Task: estimate the DFT (r2SCAN) result for O at the (10-12)[1-210] symmetric tilt grain boundary in hcp Ru (one solute atom per 0.69 nm²) (remark: not checked against measurements).
Answer: ΔEFS, interstitial solute from bulk Ru to the cleaved surface, solute not relocated after cleavage (negative if bound) -4.50 eV